DFT results

MeSH adsorbed on bare CoSi2(111), ending in a Si-Co-Si trilayer, associative (non-dissociative) adsorption at 0.91 nm⁻² / vdW-DF2 / minimum S-Co distance between adsorbate S and surface Co: 2.39 Å
one Cl atom replacing one O atom in amorphous In-Ga oxide (In:Ga atomic ratio 1:1), O site, original bond lengths 1.83 Å (Ga), 2.11 Å (In), 2.16 Å (In), Fermi energy at the CBM, relative to ½Cl2 and ½O2 / DD-PBE0 (remark: a learned potential made the glass; not checked against measurements; one site in one model) / charged-state formation energy (q = +1): 2.37 eV / charged-state formation energy (q = -1): 3.44 eV
one Au atom on free-standing monolayer 1H-MoSe2 with a vacancy of one Mo and three of its Se neighbours (cut from the upper face) / rev-vdW-DF2 on r2SCAN+rVV10 geometries (remark: not checked against measurements; leaving the opening costs more) / out-of-plane migration barrier through the layer, starting at the deepest site: 0.47 eV
layered hexagonal GaN alloyed with B (16.7% of the cation sublattice), flat layers imposed, fully relaxed, single Ga40B8N48 SQS / DFT (r2SCAN) (remark: not checked against measurements) / a-axis lattice parameter: 3.118 Å / c-axis lattice constant: 5.261 Å
Ti2PbC MAX phase / DFT (r2SCAN) (remark: not checked against measurements) / ρλ along the a axis at constant λ: 9.60 ×10⁻¹⁶ Ω m² / resistivity–mean free path product for transport along c, constant-λ approximation: 35.2 ×10⁻¹⁶ Ω m² / ρλ averaged over directions at constant λ: 12.7 ×10⁻¹⁶ Ω m²
N2H4 on the bare AlN(10-10) surface, associative (non-dissociative) adsorption at 1.08 nm⁻² / r2SCAN+rVV10 / deformation energy of the substrate: 0.51 eV / adsorbate distortion energy: 0.52 eV / interaction energy between the deformed adsorbate and the deformed surface: -3.71 eV / nonlocal dispersion contribution to the adsorption energy: -0.24 eV / ΔZPE_ads: 0.07 eV / highest normal-mode wavenumber of the adsorbate in the harmonic approximation: 3514 1/cm
unsupported 12-cation-layer (001) slab cleaved from ferroelectric o-Hf0.5Zr0.5O2 (Pca21), polar along c, Hf and Zr ordered in alternate layers, positive face carrying 1 extra OH⁻ and negative face 1 extra H⁺ per 26 Å² / r2SCAN+rVV10 (remark: not checked against measurements; sensitive to the arrangement of H) / vacuum level (VL) offset of the +P face with respect to the −P face: 0.59 eV
CH3C(N)NC(CH2)O* → CH3C(N)NCCH2* + O* on Cu(111) / RPBE//rev-vdW-DF2 (remark: not checked against measurements) / ΔE_rxn (species adsorbed separately): 1.08 eV